Cu on Zn's site next to Ga on Zn's site in wurtzite ZnO (P63mc) (charge +1, spin 1/2, about C1 symmetry, nucleus: Cu with 4 O at 1.91 to 2.20 Å, part of the defect and with the most spin) was studied in DD-PBE0 on HSE06 geometries (remark: transition-metal guests' couplings missed their lab check; much of the isotropic part may be the PAW potential's error; the orbital term is left out, and may be large), where its isotropic ⁶³Cu HFCC equals -238 MHz.

An O atom (bonded to 3 In and 1 Zn at 2.02 to 2.30 Å) in In-Zn-O in the amorphous phase (In:Zn at. ratio 5:1) (quenched, defect-free, sample ID 5) was studied in HSE06 on r²SCAN geometries (remark: such values missed their lab check; a learned potential made the glass), where its C_Q (e²qQ/h) of ¹⁷O equals -2.45 MHz.

A defect pair of F at the O position and C at the Al position in corundum (aluminum oxide) (charge +3, spin 1/2, about C1 symmetry, nucleus: O with 4 Al at 1.87 to 2.06 Å, 2.43 Å from the atom with the most spin) was studied in PBEsol on HSE06 geometries, where its ¹⁷O A$_{iso}$ equals -14.1 MHz, its anisotropic part b of the ¹⁷O hyperfine interaction (A∥ = a$_{iso}$ + 2b) equals -31.6 MHz and its Voronoi atomic spin population ρ equals 0.196 electrons.

Within optB88-vdW on rev-vdW-DF2 geometries, an ordered monolayer of the carboxylic acid C8H8O2 (R-COOH → RCOO* + H*, R = benzyl, H* on a surface anion) on bare rutile TiO2(110) (remark: not checked against measurements; sensitive to the slab's thickness; a small difference, which magnifies errors) is found to have a reaction energy per additional molecule as coverage goes from 2.61 to 3.49 nm⁻² (negative if favourable) of -1.8 eV.

Within ωB97M-V/SMD//B3LYP-D4 with no outer waters, aqueous [Co(C6H4O7)(H2O)3]⁻ (octahedral, singlet, ligand bound by 1 alcohol O and 2 carboxyl O; ligand, in any protonation state: citrate) is found to have a Co partial atomic charge (IAO) of 1.43 e, an intrinsic atomic orbital charge on the citrate ligand of -2.85 e, an average net charge per water ligand from IAO population analysis of 0.14 e and a most positive IAO partial charge among the hydrogen atoms of 0.444 e.

One triplet O2 molecule in Ga$_2$O$_3$ in the amorphous state (lowest-energy interstitial site of one cell, centre 2.37 Å from the nearest pristine host atom, shortest nonbonded contact O···O 2.39 Å) was studied in r²SCAN+rVV10 (remark: not checked against measurements; a learned potential made the glass; the search can miss sites where the gas takes an electron or reacts), where its solution energy E$_{sol}$ (gas-phase reference, negative = bound) equals 0.54 eV and its ZPE correction to the solution energy equals 0.05 eV.

An ordered alloy with Se on 1 of 16 Ge sites in Ge (Fd-3m) (neutral Ge15Se cell of symmetry F-43m, in tension along [111], other stresses relaxed) was studied in HSE06 on r²SCAN geometries (remark: not checked against measurements; a rough estimate, from a coarse k-mesh; earlier instabilities weren't tested), where its theoretical tensile strength (estimated at the strain of the r2SCAN stress peak) equals 10.7 GPa.

Within DD-r²SCAN + one-dimensional multiphonon theory with HSE06 coupling, a defect pair of F at an interstitial site and Li at the Ga position in gallium(III) nitride (overall spin moment 1 μB when the defect charge is 0, 0 μB when it is -1) (remark: the same atoms are lower as another defect; such values missed their lab check badly, and real capture can be far faster) is found to have a direct multiphonon electron capture cross-section at 300 K, charge state 0 of 2.3e-23 cm².

the reaction AlH3(N(CH3)3)* → AlH2(N(CH3)3)* + H* on Al-terminated Al3Ta(110) precovered with 5.7 I per nm² (simulation cell of 1.4 nm² in the surface plane) was studied in r²SCAN+rVV10//rev-vdW-DF2 (remark: the same calculation in rev-vdW-DF2 missed its lab check on clean surfaces' barriers; the layer rearranges into a higher form than its reference, and a lower one may exist; an adsorbed state may be short-lived), where its activation barrier relative to the adsorbed reactant equals 0.40 eV.

A C atom (bonded to 2 F and C, and to Ta of the surface; C-F 1.37 to 1.47 Å, C-C 1.51 Å, C-surface Ta 2.28 Å) of intact adsorbed hexafluorobutadiene on clean c-TaN(100) with a distorted structure (θ = 0.65 nm⁻²) was studied in PBEsol ΔSCF on r²SCAN+rVV10 geometries (remark: its lab check passed, but had no case like this; the thin slab distorts; the surface is metastable, as it has a lower form; the slab is probably too thin, so it may be 0.4 eV off; at best metastable, as a reacted form is lower), where its C 1s core-level binding energy relative to E$_F$ (calibrated against one experimental peak) equals 288.20 eV.

Within HSE06 on r²SCAN geometries, an O atom (bonded to 2 In, 1 Ga and 1 Zn; to 1 In, 1 Ga and 1 Zn without the defect; 3.34 Å from the defect) at an O vacancy (charge +2; the missing O was bonded to 1 In and 2 Ga; nearest metals Ga at 1.7 Å, In at 2.3 Å, Ga at 2.9 Å, Ga at 3.0 Å and In at 3.5 Å) in amorphous InGaZnO_x (In/Ga/Zn molar ratio 3/2/1) (remark: such values missed their lab check; a learned potential made the glass) is found to have a C_Q (e²qQ/h) of ¹⁷O of 2.81 MHz.

Within LDA, polar orthorhombic (Pca21) HfO2 with Ba on 6.25% of the cation sites and W on 6.25% of the cation sites (stress-free, one quasi-random Hf28Ba2W2O64 cell, uniform polarization reversal through the tetragonal structure) (remark: not checked against measurements) is found to have a barrier height for polarization switching of 30.7 meV per formula unit, an end-point energy difference of the switching path (final minus initial) at fixed dopant arrangement of -14.6 meV per formula unit and a ferroelectric polarization P$_s$ along c, half of the total reversal 2P_s of 53.2 μC/cm2.